Computed values

| Formula | Symmetry | System | Method | Remark | Result |
|---|---|---|---|---|---|
| IrPt(11-20) surface | R-3m, #166 | d_slab = 6.9 Å | DFT (PBEsol) | - | E_vac − EF 5.23 eV |
| GeSi3W2(010) surface | Amm2, #38 | d_slab = 9.2 Å | PET-MAD-S 1.6 (machine-learned potential) | - | E_surf 2.01 J/m² |
| dilead trioxide(010) surface | Cmcm, #63 | d_slab = 16.6 Å | MACE-MPA-0 (machine-learned potential) | - | E_surf 0.28 J/m² |
| WMoC | P21212 | - | DFT (PBE) | doubtful: it includes the strain energy of another functional's geometry | formation energy from the elements -0.13 eV atom⁻¹ |